Simulation summary

calcium gallium oxide (Ca3GaO) in No. 221, -0.8% isotropic strain within the (001) plane / DFT (LDA) (remark: doubtful: the k-mesh, or the interpolation on it, may be too coarse) / volume 20.1 Å³/atom
intermetallic Ca3Pd2 in No. 71 / hybrid DFT (HSE06) / calculated band gap 0.00 eV